First-principles data

Pnma Sb2Se3(100) on Pnma LaRhO3(001) was studied in r²SCAN+rVV10, where its work of separation equals 0.917 J/m², its shortest distance across equals 2.18 Å and its interface dipole equals 0.195 eV.
Within r²SCAN+rVV10, cubic GaAs (110) with a trigonal Nd2O2S (01-11) overlayer, coincidence cell 3 is found to have a work of separation of 0.491 J/m², a shortest distance across of 1.95 Å and an interface dipole of -0.835 eV.
Within r²SCAN+rVV10, B3 AlSb (110) with a cubic NaCl (110) overlayer, coincidence cell 2 is found to have a work of separation of 0.271 J/m², a shortest distance across of 2.33 Å and an interface dipole of -1.67 eV.
orthorhombic BaZnF4 (110) with a cubic LaN (100) overlayer was studied in r²SCAN+rVV10, where its work of separation equals 1.18 J/m², its shortest distance across equals 1.90 Å and its interface dipole equals -0.951 eV.
Within r²SCAN+rVV10, cubic TiC (100) with a cubic V3Si (100) overlayer, coincidence cell 2 is found to have a work of separation of 3.14 J/m², a shortest distance across of 1.97 Å and a contact potential of -0.218 eV.
rutile-type IrO2 (100) with a tetragonal Zr3Ge (110) overlayer was studied in r²SCAN+rVV10, where its work of separation equals 7.13 J/m², its shortest distance across equals 2.00 Å and its contact potential equals -2.42 eV.
cubic Si (100) with a loellingite FeAs2 (101) overlayer was studied in r²SCAN+rVV10, where its work of separation equals 2.22 J/m², its shortest distance across equals 2.30 Å and its interface dipole equals -0.131 eV.
rhombohedral CaSnF6 (01-12) with a trigonal CaMg2N2 (0001) overlayer was studied in r²SCAN+rVV10, where its work of separation equals 1.12 J/m², its shortest distance across equals 1.93 Å and its interface dipole equals -1.25 eV.
Within r²SCAN+rVV10, trigonal SrMg2Sb2 (10-11) with a hexagonal Si3N4 (10-10) overlayer is found to have a work of separation of 1.81 J/m², a shortest distance across of 2.02 Å and an interface dipole of 1.29 eV.
hexagonal Ru (10-11) with a cubic ScS (100) overlayer was studied in r²SCAN+rVV10, where its work of separation equals 2.66 J/m², its shortest distance across equals 2.45 Å and its contact potential equals -2.28 eV.
Within r²SCAN+rVV10, rhombohedral CaCO3 (21-34) with a triclinic In4Sn3O12 (100) overlayer is found to have a work of separation of 1.35 J/m², a shortest distance across of 2.21 Å and an interface dipole of 0.570 eV.
cubic InP (100) with a cubic BaZrO3 (100) overlayer, coincidence cell 2 was studied in r²SCAN+rVV10, where its work of separation equals 1.19 J/m², its shortest distance across equals 2.13 Å and its interface dipole equals -0.562 eV.
Within r²SCAN+rVV10, cubic Na2Se (111) with a matlockite-type PbBrF (001) overlayer is found to have a work of separation of 0.225 J/m², a shortest distance across of 2.96 Å and an interface dipole of 0.0836 eV.
tetragonal Ba3SiO5 (001) with a cubic ScS (100) overlayer was studied in r²SCAN+rVV10 (remark: this method failed a lab check: work of separation), where its work of separation equals 0.968 J/m².
Within r²SCAN+rVV10, cubic LaSe (100) with a bcc Cr (110) overlayer, coincidence cell 2 is found to have a work of separation of 2.01 J/m², a shortest distance across of 2.58 Å and a contact potential of 2.38 eV.
Within r²SCAN+rVV10, bcc Cr (100) with a MAX-phase V2GaC (0001) overlayer, coincidence cell 2 is found to have a work of separation of 3.81 J/m², a shortest distance across of 2.41 Å and a contact potential of 1.03 eV.
cubic BaF2 (110) with a tetragonal SnO2 (110) overlayer was studied in r²SCAN+rVV10, where its work of separation equals 0.920 J/m², its shortest distance across equals 2.02 Å and its interface dipole equals 3.65 eV.
Within r²SCAN+rVV10, TiO2 (100) [P4_2/mnm] with an orthorhombic Sr3P4 (010) overlayer is found to have a work of separation of 0.768 J/m², a shortest distance across of 2.37 Å and an interface dipole of -1.99 eV.
Within r²SCAN+rVV10, tetragonal Sm2O2Te (101) with a hexagonal Hf (10-10) overlayer (remark: this method failed a lab check: work of separation) is found to have a work of separation of 1.61 J/m².
Within r²SCAN+rVV10, cubic PbS (100) with a trigonal BaMg2P2 (10-11) overlayer is found to have a work of separation of 0.861 J/m², a shortest distance across of 2.52 Å and an interface dipole of -1.04 eV.
Within r²SCAN+rVV10, orthorhombic perovskite NaMgF3 (001) with an orthorhombic Ca2Ga2O5 (010) overlayer is found to have a work of separation of 1.70 J/m², a shortest distance across of 1.96 Å and an interface dipole of 0.238 eV.
P4/mmm NbRu(111) on I4/mmm NbGa3(112) was studied in r²SCAN+rVV10, where its work of separation equals 4.09 J/m², its shortest distance across equals 2.40 Å and its contact potential equals 0.197 eV.
cubic Fe (110) with a rhombohedral PdCoO2 (01-12) overlayer was studied in r²SCAN+rVV10, where its work of separation equals 3.36 J/m², its shortest distance across equals 2.01 Å and its contact potential equals 0.0685 eV.
Pd(001) on NaCl(001) (rock salt structure) was studied in r²SCAN+rVV10 (remark: this method failed a lab check: a work of adhesion's change between two substrates), where its work of separation equals 0.630 J/m², its work of adhesion (at most twice the metal's surface energy) equals 0.633 J/m² and its contact angle equals 134 degrees.
hexagonal BN (0001) with a C54 RuAl2 (111) overlayer was studied in r²SCAN+rVV10, where its work of separation equals 0.360 J/m², its shortest distance across equals 3.08 Å and its interface dipole equals 0.839 eV.
tetragonal CuInS2 (101) with an orthorhombic Ba2ZnSb2 (010) overlayer was studied in r²SCAN+rVV10, where its work of separation equals 0.896 J/m², its shortest distance across equals 2.90 Å and its interface dipole equals -2.33 eV.
Within r²SCAN+rVV10, P63/mmc Mg(0001) on P63/mmc Ta2GaC(0001) is found to have a work of separation of 3.35 J/m², a shortest distance across of 3.03 Å and a contact potential of -1.20 eV.
cubic Ge (110) with a cubic InSb (110) overlayer was studied in r²SCAN+rVV10, where its work of separation equals 1.16 J/m², its shortest distance across equals 2.59 Å and its interface dipole equals -0.438 eV.
I41/amd BaCu2O2(001) on P4/nmm ThOS(001) was studied in r²SCAN+rVV10, where its work of separation equals 0.963 J/m², its shortest distance across equals 2.16 Å and its interface dipole equals -1.45 eV.
Au(111) on CaWO4(001) (scheelite structure) was studied in r²SCAN+rVV10 (remark: this method failed a lab check: a work of adhesion's change between two substrates), where its work of separation equals 0.480 J/m², its work of adhesion (at most twice the metal's surface energy) equals 0.479 J/m² and its contact angle equals 127 degrees.
cubic Cs2PtCl6 (111) with a GaSe (0001) [P6_3/mmc] overlayer was studied in r²SCAN+rVV10, where its work of separation equals 0.248 J/m², its shortest distance across equals 3.73 Å and its interface dipole equals 0.116 eV.
orthorhombic CaCl2 (100) with a tetragonal AlInP2 (100) [zincblende (110)] overlayer was studied in r²SCAN+rVV10, where its work of separation equals 0.712 J/m², its shortest distance across equals 2.24 Å and its interface dipole equals -0.0738 eV.